Calculated properties

Q: What does HSE06 hybrid DFT give for the (11-20) surface of In6Sn (space group R-3) (14.0 Å film)?
A: The theoretical electronic band gap is 0.00 eV.

Q: What does WC give for ordered Sn0.5Si0.5O2 (space group P6_3, No. 173)?
A: The theoretical electronic band gap is 3.25 eV.

Q: What does r2SCAN+rVV10 give for the (0 1 0) face of cobalt(II) pyrovanadate (Co2V2O7) (space group C2/m, No. 12) (8.5-Å-thick slab)?
A: The theoretical electronic band gap is 0.92 eV.

Q: What does HSE06 hybrid DFT give for Co1 Na2 O4 Sr1(1 0 0) (space group I-4, No. 82) (8.5-Å-thick slab)?
A: The theoretical electronic band gap is 2.14 eV.

Task: estimate the HSE06 hybrid DFT result for Ge2 Mn1 (space group Fmmm, No. 69).
Answer: theoretical electronic band gap 0.00 eV

Task: estimate the r2SCAN+rVV10 result for Ba1 Ga3 Ni1(1 0 0) (space group I4mm, No. 107) (8.8-Å-thick slab).
Answer: theoretical electronic band gap 0.00 eV

Task: estimate the HSE06 hybrid DFT result for Co1 Ga6 Ni2(10-10) (space group P-3m1, No. 164) (6.9-Å-thick slab).
Answer: theoretical electronic band gap 0.00 eV

Q: What does HISS give for Fe3 Mn1 Ni3 Pt1(0 1 0) (space group Imm2, No. 44) (9.0-Å-thick slab)?
A: The theoretical electronic band gap is 0.00 eV.

Q: What does HSE06 hybrid DFT give for a (001)-cut slab of Co1 Ti2 (~10 Å thick ({100} of the parent cubic lattice), outermost Ti replaced by Nb)?
A: The theoretical electronic band gap is 0.00 eV.

Task: estimate the TASK result for Ga1 Pd1 Sc1(10-10) (space group P-62m, No. 189) (6.3-Å-thick slab).
Answer: theoretical electronic band gap 0.00 eV

Q: What does r2SCAN meta-GGA give for Co1 Hf8 Rh1 Ru2 (space group I4/mmm, No. 139)?
A: The theoretical electronic band gap is 0.00 eV.

Q: What does HISS give for La1 O3 (space group Cmcm, No. 63) (remark: doubtful)?
A: The theoretical electronic band gap is 0.33 eV.

Task: estimate the GGA-PBEsol result for Ag1 Mg1 Y2(1 1 0) (space group P4/mmm, No. 123) (13.0-Å-thick slab).
Answer: theoretical electronic band gap 0.00 eV

Q: What does r2SCAN meta-GGA give for a (110) film of TaPt (about 9 Å thick ({11-22} on the underlying hexagonal axes))?
A: The theoretical electronic band gap is 0.00 eV.

Q: What does HSE06+D3(BJ) give for a sheet of Sn3TeSe8 (space group R-3m) (2 layers)?
A: The theoretical electronic band gap is 0.65 eV.

Q: What does HSE06 hybrid DFT give for Au1 In2 Pd8 (space group C2/m, No. 12)?
A: The theoretical electronic band gap is 0.00 eV.